Calculated properties

According to DFT (PBEsol), CrTi2N3 (space group C2/c, No. 15) has a ρ of 5.846 g/cc, an average distance from each atom to its closest neighbor of 2.062 angstrom, an a of 5.064 angstrom, a lattice parameter b of 8.818 angstrom, a lattice parameter c of 5.115 angstrom and an angle between the a and c axes of the conventional cell of 109.3 deg. According to GFN1-xTB (tight binding), Ti3HfO8 (space group P2/m, No. 10) ((100) plane strained biaxially by -0.5%) has a volume of 9.7 Å^3/atom. At the vdW-DF2 level, TaVCN (space group P-6) shows a near-Fermi-level density of states (DOS, window half-width ≈ 0.4 eV) of 0.424 states/eV per atom. At the DFT (r2SCAN) level, CoK3O3 (space group C2/m, No. 12) shows a net magnetic moment μ of 0.00 μB/atom. At the DFT (PBE) level, ZrHf3C4 (space group R-3m, No. 166) (-1.5% [0001] uniaxial strain) shows a near-Fermi-level density of states (DOS, window half-width ≈ 0.2 eV) of 0.140 states/eV per atom, an energy relative to the unstrained structure of 3.725 meV/atom and a uniaxial stress σ (positive in tension) of -6.076 GPa. At the DFT (LDA) level, Nb3TaS8 (space group R3m, No. 160) shows a C44 of 13.15 GPa. According to HSE06@PBE, Li4C2PN3 (space group Amm2, No. 38) (+2.4% [001] uniaxial strain) has a computed E_gap of 3.08 eV. At the HSE06@PBE level, TaSbO5 (space group P2/m, No. 10) shows a computed min. direct gap of 2.853 eV. According to rev-vdW-DF2, HfReTe4 (space group P3m1, No. 156) has a formation energy of -0.22 eV atom⁻¹. According to LAK, SnTaHfO6 (space group Imm2, No. 44) has a near-Fermi-level density of states (DOS, window half-width ≈ 0.2 eV) of 0.121 states/eV per atom. According to DFT (LDA), Be2MgP2 (space group P-3m1, No. 164) (-1.6% [11-20] uniaxial strain) has a volume of 13.6 Å^3/atom. According to DFT (PBEsol), Al4Cu3 (space group C2/m, No. 12) (in the unit cell of Ni3Al4) has an average distance from each atom to its closest neighbor of 2.480 angstrom and an average of the 12 shortest interatomic distances from the Cu site of 2.602 angstrom.